First-principles data

When a Ge atom (bonded to 3 Si at 2.40 to 2.66 Å and 1 Ge at 2.44 Å; 3.5 Å from the defect's centre; 0.9 Å into the Si0.5Ge0.5 from the interface) at a Ge vacancy (charge -2; 3.5 Å into the Si0.5Ge0.5 from the interface) in a stack of coherently strained Si0.5Ge0.5 on (001) silicon is calculated with HSE (remark: one small model of the interface), the ground-state intrinsic atomic orbital (IAO) charge on the germanium atom is -0.16 e.